## Li3GaSiO5 [Pna21]
r2SCAN results
first-neighbor distance r(Si–O): 1.60 Å
first-neighbor distance r(Ga–O): 1.83 Å
first-neighbor distance r(Li–O): 1.89 Å

## MgAuAs [P63/mmc]
r2SCAN results
calculated band gap Eg: 0.00 eV

## TiFeGa2 [P4/mmm]
r2SCAN results
bare intraband plasma frequency ħω_p: 2.50 eV
lowest bulk plasmon energy: 15.94 eV
plasmonic FOM (−Re ε/Im ε) at 633 nm: 0.02
solar absorptance of an opaque sample: 45 %
T_lum (film thickness 10 nm): 30 %
energy width ΔE of the hyperbolic window: 0.00 eV

## Y2ZrIn [P4/mmm]
r2SCAN results
reflectance at 450 nm: 50 %
reflectance at 550 nm: 50 %
reflectance at 633 nm: 47 %
reflectance at 650 nm: 46 %

## Cd3GeSe2F6 [C2/m]
r2SCAN results
E above hull: 49 meV atom⁻¹
E_coh: 3.41 eV atom⁻¹
density ρ: 5.50 g/cm^3

## Gd5In3 [I4/mcm]
r2SCAN results
Gd 5d partial density of states at the Fermi level per eV per Gd atom: 0.84
Gd 4f partial density of states at the Fermi level per eV per Gd atom: 0.030
In 5s partial density of states at the Fermi level per eV per In atom: 0.023
In 5p partial density of states at the Fermi level per eV per In atom: 0.54

## CaPt4Al6 [P-6m2]
r2SCAN results
Ca 3d partial density of states at the Fermi level per eV per Ca atom: 0.33
Pt 5d partial density of states at the Fermi level per eV per Pt atom: 0.21
Al 3p partial density of states at the Fermi level per eV per Al atom: 0.38

## BaCa2LaTe4 [P2/m]
r2SCAN+rVV10 results
single-crystal elastic constant C11: 74.0 GPa
single-crystal elastic constant C12: 23.0 GPa
single-crystal elastic constant C13: 31.6 GPa
single-crystal elastic constant C22: 73.0 GPa
single-crystal elastic constant C23: 33.0 GPa
single-crystal elastic constant C33: 64.4 GPa

## TiNbMoRh [P4mm]
r2SCAN results
electronic DOS at the Fermi energy: 0.39 per eV per atom

## Ca2ZnIn [Fm-3m]
r2SCAN results
ε2^inter(0.5 eV): 51
ε2^inter(0.75 eV): 17
ε2^inter(1 eV): 10
ε2^inter(1.25 eV): 8.7
ε2^inter(1.5 eV): 12
ε2^inter(2 eV): 12

## FrCuCoS2 [I-4m2]
r2SCAN shifted to the HSE06 gap results
calculated optical absorption onset relative to Eg: 0.44 eV
photon energy hν at the 10 per micron onset of direct absorption: 2.72 eV
α_dir(589 nm): 0.00 per μm
photovoltaic efficiency limit of a 0.5 μm film from direct optical transitions: 8.8 %

## TaRu3 [I4/mmm]
r2SCAN results
remark: metallic, and in good metals electrons carry most of the heat
electronic thermal conductivity LσT at 300 K (Wiedemann–Franz): 34 W m⁻¹ K⁻¹
ratio of bulk modulus to shear modulus: 2.14
longitudinal sound velocity vL: 5.89 km/s
S-wave velocity VS: 3.16 km/s
average sound velocity: 3.53 km/s
Debye characteristic temperature: 431 K
minimum phonon thermal conductivity: 1.1 W m⁻¹ K⁻¹

## PtAu2Sn6 [P-31m]
r2SCAN results
average partial charge on platinum by Bader partitioning: -1.14 e
average partial charge on gold by Bader partitioning: -0.98 e
average partial charge on tin by Bader partitioning: 0.52 e

## La2GeO4(CO3) [P-1]
r2SCAN results
single-crystal elastic constant C45: 8.4 GPa
single-crystal elastic constant C46: 6.0 GPa
single-crystal elastic constant C56: -1.0 GPa

## Ca2Pd5Au4 [Fmmm]
r2SCAN results
per-atom electron population of the occupied Pd(4d) states: 9.5
EF-referenced center of mass of the occupied Pd 4d partial DOS: -2.21 eV
per-atom electron population of the occupied Au(5d) states: 9.8
EF-referenced center of mass of the occupied Au 5d partial DOS: -4.25 eV

## KSi2P3 [C2/c]
r2SCAN results
energy separation ΔE to the next valence band: 0.00 eV

## Cu5Cr2O10 [P-1]
r2SCAN+U results
single-crystal elastic constant C45: 2.5 GPa
single-crystal elastic constant C46: 4.4 GPa
single-crystal elastic constant C56: 9.3 GPa

## MnCr2NbO8 [Cmmm]
r2SCAN+U results
single-crystal elastic constant C44: 124 GPa
single-crystal elastic constant C55: 101 GPa
single-crystal elastic constant C66: 41.7 GPa

## CuInUSe3 [Cmcm]
HSE06 results
calculated minimum direct band gap: 1.44 eV

## SrAcAlS4 [P2_1/m]
HSE06 results
calculated band gap Eg: 2.87 eV

## PrPt4B [P6/mmm]
r2SCAN results
volume-normalised absorption cross-section of a small spherical particle in water over 400–700 nm: 14 μm²/μm³
volume-normalised absorption cross-section of a small spherical particle in water over 700–1350 nm: 3.9 μm²/μm³

## Ba2BiV3O11 [P2_1/c]
r2SCAN+SOC results
spin splitting ΔEVB: 0.00 meV
coefficient α of the SOC-induced valence-band spin splitting: 0.00 eV Å
conduction-band spin splitting: 0.00 meV
spin-splitting strength α in the conduction band: 0.00 eV Å

## MnIn2SnO6 [R-3]
r2SCAN+U results
volume: 13.1 Å^3/atom

## CsNaCoCl4 [P2_1/m]
r2SCAN+U+rVV10 results
DOS effective mass md* of the conduction band: 17 mₑ
effective density of states for electrons at T = 300 K: 1.8e+21 cm^-3
energy difference from the first conduction band to the next with the same spin: 0.00 eV
hole effective mass: 19 mₑ
valence-band density-of-states effective mass: 14 mₑ
valence band effective density of states Nv at 300 K: 1.3e+21 cm^-3